{"compound": "monoclinic SnCuYTe3", "space_group": "P2_1/m", "method": "r2SCAN + spin-orbit coupling", "valence-band spin splitting [meV]": 0.00, "valence-band spin-splitting coefficient α [eV Å]": 0.00, "conduction-electron spin splitting [meV]": 0.00, "coefficient α of the linear-in-k spin splitting in the conduction band [eV Å]": 0.00}